Computed values

Task: estimate the r²SCAN on HSE06 geometries result for a Sb substitutional on Y in cubic Y2O3 (charge state +1, total spin 1/2, Y site with CN = 6 (avg. Y–O 2.28 Å), point group ≈ C3) (remark: this charge is never the stable one).
Answer: total net spin on oxygen atoms 0.66 electrons, total net spin on antimony atoms 0.27 electrons and total net spin on yttrium atoms 0.07 electrons

Task: estimate the DD-PBE0 on HSE06 geometries result for a Pd substitutional on Zn in zincite (ZnO) (q = +2, S = 1, approx. C3v).
Answer: total net spin on oxygen atoms 1.02 electrons, total net spin on palladium atoms 0.93 electrons and total net spin on zinc atoms 0.05 electrons